single As-for-Nb substitution 0.7 Å under the terminating Si plane of NbSi₂(101̄2), As relaxes off the site by BEEF-vdW on rescaled rev-vdW-DF2 geometries (remark: the same calculation in rev-vdW-DF2 missed its lab check on pure metals) => substitution energy (As taken from gaseous AsH3 minus 3/2 H2, Nb returned to solid Nb) 0.79 eV
carbon substituted for one ruthenium atom 2.2 Å beneath the CsCl-type RuSi(110) surface terminated by both ruthenium and silicon, C relaxes off the site by rev-vdW-DF2 (remark: this method missed its lab check on pure metals; metastable, as the impurity lies lower away from the site) => substitution energy (C taken from gaseous CH4 minus 2 H2, Ru returned to solid Ru) 4.74 eV, segregation energy (from the like site 4.2 Å deep, negative if this site is favored) -0.17 eV
one P atom in Rh(110) (substitutional site, top surface layer) by r²SCAN+rVV10 on rescaled rev-vdW-DF2 geometries (remark: the same calculation in rev-vdW-DF2 missed its lab check on pure metals) => substitution energy (P taken from gaseous PH3 minus 3/2 H2, Rh returned to solid Rh) -2.54 eV, segregation energy (from the like site 5.2 Å deep, negative if this site is favored) -2.05 eV
Pt in place of one Si atom 1.9 Å below the Si-terminated PtSi(011) surface, axes b < a < c by r²SCAN+rVV10 on rescaled rev-vdW-DF2 geometries (remark: the same calculation in rev-vdW-DF2 missed its lab check on pure metals) => substitution energy (Pt taken from solid Pt, Si returned to solid Si) 1.23 eV, segregation energy (from the like site 5.1 Å deep, negative if this site is favored) 0.05 eV
Si-terminated MnP-type RhSi(011) with one Si atom replaced by W at a depth of 1.4 Å, axes b < a < c by RPBE on rescaled rev-vdW-DF2 geometries (remark: the same calculation in rev-vdW-DF2 missed its lab check on pure metals; a whole plane shifted sideways, so it may depend on the slab's size) => substitution energy (W taken from solid W, Si returned to solid Si) 3.14 eV
Ga in place of one Al atom 2.7 Å below the Al-terminated γ-TiAl(110) surface, indices of the four-atom cell by BEEF-vdW on rescaled rev-vdW-DF2 geometries (remark: the same calculation in rev-vdW-DF2 missed its lab check on pure metals) => substitution energy (Ga taken from gaseous GaH3 minus 3/2 H2, Al returned to solid Al) -1.41 eV, segregation energy (from the like site 5.5 Å deep, negative if this site is favored) 0.02 eV
C_Al defect 4.1 Å beneath the Al/Co-terminated (110) surface of CoAl, C relaxes off the site by RPBE on rescaled rev-vdW-DF2 geometries (remark: the same calculation in rev-vdW-DF2 missed its lab check on pure metals) => substitution energy (C taken from gaseous CH4 minus 2 H2, Al returned to solid Al) 5.16 eV
one Br atom in W(110) (substitutional site, top surface layer), Br relaxes off the site by BEEF-vdW on rescaled rev-vdW-DF2 geometries (remark: the same calculation in rev-vdW-DF2 missed its lab check on pure metals) => substitution energy (Br taken from gaseous HBr minus ½ H2, W returned to solid W) -0.73 eV, segregation energy (from the like site 4.4 Å deep, negative if this site is favored) -5.98 eV
In in place of one Ru atom 0.8 Å below the stepped Ru(10-15) surface by rev-vdW-DF2 (remark: this method missed its lab check on pure metals) => substitution energy (In taken from gaseous InH3 minus 3/2 H2, Ru returned to solid Ru) -3.24 eV, segregation energy (from the like site 3.9 Å deep, negative if this site is favored) -2.09 eV
one N atom in Mo(111) (substitutional site, top surface layer), N relaxes off the site by r²SCAN+rVV10 on rescaled rev-vdW-DF2 geometries (remark: the same calculation in rev-vdW-DF2 missed its lab check on pure metals) => substitution energy (N taken from gaseous NH3 minus 3/2 H2, Mo returned to solid Mo) -0.19 eV, segregation energy (from the like site 5.2 Å deep, negative if this site is favored) -2.94 eV
single Ag-for-Ti substitution 1.3 Å under the terminating Al plane of Al₃Ti(110), Ag relaxes off the site by BEEF-vdW on rescaled rev-vdW-DF2 geometries (remark: the same calculation in rev-vdW-DF2 missed its lab check on pure metals) => substitution energy (Ag taken from solid Ag, Ti returned to solid Ti) 1.56 eV, segregation energy (from the like site 4.0 Å deep, negative if this site is favored) -0.04 eV
Ga substituting for one Ir atom 0.7 Å beneath the stepped Ir(211) surface by BEEF-vdW on rescaled rev-vdW-DF2 geometries (remark: the same calculation in rev-vdW-DF2 missed its lab check on pure metals) => substitution energy (Ga taken from gaseous GaH3 minus 3/2 H2, Ir returned to solid Ir) -2.75 eV, segregation energy (from the like site 4.6 Å deep, negative if this site is favored) -1.19 eV
O_Si defect 2.5 Å beneath the Ni/Si-terminated (111) surface of NiSi, axes b < a < c, O relaxes off the site by BEEF-vdW on rescaled rev-vdW-DF2 geometries (remark: the same calculation in rev-vdW-DF2 missed its lab check on pure metals; a whole plane shifted sideways, so it may depend on the slab's size; metastable, as the impurity lies over 1 eV lower away from the site) => substitution energy (O taken from gaseous H2O minus H2, Si returned to solid Si) 2.82 eV
O in place of one Si atom 1.9 Å below the Si-terminated TaSi2(10-12) surface, O relaxes off the site by BEEF-vdW on rescaled rev-vdW-DF2 geometries (remark: the same calculation in rev-vdW-DF2 missed its lab check on pure metals) => substitution energy (O taken from gaseous H2O minus H2, Si returned to solid Si) 1.58 eV, segregation energy (from the like site 4.2 Å deep, negative if this site is favored) -1.30 eV
As substituting for one Ti atom 2.8 Å beneath the Si/Ti-terminated (131) surface of C54 TiSi₂, axes a < b < c, As relaxes off the site by RPBE on rescaled rev-vdW-DF2 geometries (remark: the same calculation in rev-vdW-DF2 missed its lab check on pure metals; metastable, as a structure with a displaced host atom lies lower) => substitution energy (As taken from gaseous AsH3 minus 3/2 H2, Ti returned to solid Ti) 3.52 eV, segregation energy (from the like site 4.6 Å deep, negative if this site is favored) 0.00 eV
one bromine atom incorporated on the silicon sublattice in the outermost plane of the silicon-terminated (110) face of Mo₃Si, Br relaxes off the site by rev-vdW-DF2 (remark: this method missed its lab check on pure metals) => substitution energy (Br taken from gaseous HBr minus ½ H2, Si returned to solid Si) 0.20 eV, segregation energy (from the like site 3.2 Å deep, negative if this site is favored) -4.84 eV
Si-terminated hexagonal MoSi₂(101̄1) with one Mo atom 2.4 Å below the surface replaced by Ge by rev-vdW-DF2 (remark: this method missed its lab check on pure metals; metastable, as a structure with a displaced host atom lies over 1 eV lower) => substitution energy (Ge taken from solid Ge, Mo returned to solid Mo) 3.66 eV, segregation energy (from the like site 4.6 Å deep, negative if this site is favored) -0.85 eV
one Ta atom in Ti(0001) (substitutional site, top surface layer) by BEEF-vdW on rescaled rev-vdW-DF2 geometries (remark: the same calculation in rev-vdW-DF2 missed its lab check on pure metals; magnetic, but relaxed without spin) => substitution energy (Ta taken from solid Ta, Ti returned to solid Ti) 0.46 eV
Mo in place of one Si atom 3.8 Å below the Co/Si-terminated CoSi2(110) surface by rev-vdW-DF2 (remark: this method missed its lab check on pure metals) => substitution energy (Mo taken from solid Mo, Si returned to solid Si) 0.74 eV
one aluminum atom incorporated on the silicon sublattice in the outermost plane of the silicon-terminated (111) face of NiSi₂ by RPBE on rescaled rev-vdW-DF2 geometries (remark: the same calculation in rev-vdW-DF2 missed its lab check on pure metals) => substitution energy (Al taken from solid Al, Si returned to solid Si) -0.21 eV, segregation energy (from the like site 4.6 Å deep, negative if this site is favored) 0.53 eV
Zr in place of one Ru atom 1.3 Å below the Al-terminated RuAl(100) surface by rev-vdW-DF2 (remark: this method missed its lab check on pure metals) => substitution energy (Zr taken from solid Zr, Ru returned to solid Ru) 1.18 eV, segregation energy (from the like site 4.3 Å deep, negative if this site is favored) 0.98 eV
Ni_Sc defect 2.6 Å beneath the Al/Sc-terminated (111) surface of Al₃Sc by BEEF-vdW on rescaled rev-vdW-DF2 geometries (remark: the same calculation in rev-vdW-DF2 missed its lab check on pure metals) => substitution energy (Ni taken from ferromagnetic solid Ni, Sc returned to solid Sc) 1.41 eV, segregation energy (from the like site 4.9 Å deep, negative if this site is favored) -0.45 eV
one Ag atom in Pd(111) (substitutional site, top surface layer) by rev-vdW-DF2 (remark: this method missed its lab check on pure metals) => substitution energy (Ag taken from solid Ag, Pd returned to solid Pd) -0.33 eV, segregation energy (from the like site 4.5 Å deep, negative if this site is favored) -0.31 eV
Mg in place of one Al atom 4.4 Å below the Al/Ir-terminated IrAl(110) surface by RPBE on rescaled rev-vdW-DF2 geometries (remark: the same calculation in rev-vdW-DF2 missed its lab check on pure metals) => substitution energy (Mg taken from solid Mg, Al returned to solid Al) 0.81 eV
Ga_Al defect 2.2 Å beneath the Al/Rh-terminated (110) surface of RhAl by r²SCAN+rVV10 on rescaled rev-vdW-DF2 geometries (remark: the same calculation in rev-vdW-DF2 missed its lab check on pure metals) => substitution energy (Ga taken from gaseous GaH3 minus 3/2 H2, Al returned to solid Al) -0.74 eV, segregation energy (from the like site 4.3 Å deep, negative if this site is favored) -0.03 eV
Ti in place of one Si atom 3.5 Å below the Ni-terminated δ-Ni2Si(100) surface, axes b < a < c by rev-vdW-DF2 (remark: this method missed its lab check on pure metals; the clean slab may be magnetic) => substitution energy (Ti taken from solid Ti, Si returned to solid Si) 0.60 eV
Al-for-Ta substitution in amorphous Ta₇₅Si₂₅, mean over sites by PBEsol on r²SCAN geometries (remark: not checked against measurements; a learned potential made the glass) => substitution energy (against bulk Al and bulk Ta) -0.05 eV
single F dopant replacing a host atom 2.1 Å under the Cu(111) surface by BEEF-vdW on rescaled rev-vdW-DF2 geometries (remark: the same calculation in rev-vdW-DF2 missed its lab check on pure metals) => substitution energy (F taken from gaseous HF minus ½ H2, Cu returned to solid Cu) 1.54 eV, segregation energy (from the like site 4.1 Å deep, negative if this site is favored) -0.11 eV
one tantalum atom incorporated on the aluminum sublattice in the outermost plane of the aluminum-terminated (110) face of Al₃Ta by RPBE on rescaled rev-vdW-DF2 geometries (remark: the same calculation in rev-vdW-DF2 missed its lab check on pure metals) => substitution energy (Ta taken from solid Ta, Al returned to solid Al) 1.99 eV, segregation energy (from the like site 5.3 Å deep, negative if this site is favored) 0.69 eV
oxygen incorporated at one Si lattice site 2.7 Å beneath the IrSi(011) surface (Si-terminated), axes b < a < c, O relaxes off the site by BEEF-vdW on rescaled rev-vdW-DF2 geometries (remark: the same calculation in rev-vdW-DF2 missed its lab check on pure metals) => substitution energy (O taken from gaseous H2O minus H2, Si returned to solid Si) 5.04 eV, segregation energy (from the like site 4.5 Å deep, negative if this site is favored) 0.27 eV
As_Co defect 4.3 Å beneath the Co/Si-terminated (100) surface of CoSi by r²SCAN+rVV10 on rescaled rev-vdW-DF2 geometries (remark: the same calculation in rev-vdW-DF2 missed its lab check on pure metals; the slab may have a lower magnetic state; the clean slab may be magnetic) => substitution energy (As taken from gaseous AsH3 minus 3/2 H2, Co returned to ferromagnetic solid Co) 4.14 eV